Computed values

transition-state theory on rev-vdW-DF2//r2SCAN+rVV10 predicts that the reaction MoCl5 → MoCl4* + Cl* at a full inhibitor layer of hexanethiol (bound by HexSH → C6H13S* + ½ H2; 5.6 per nm²), less one molecule per cell, on clean TiN (100) facet (1.78 nm² cell, gas at 10 Pa) (remark: not checked against measurements; from a constrained structure, not a true saddle; the inhibitors move aside, over an unknown barrier; the top may be a constrained point on the way into the layer; with estimated vibrations) has a log10 of the reaction probability per collision (400 °C) of -3.9.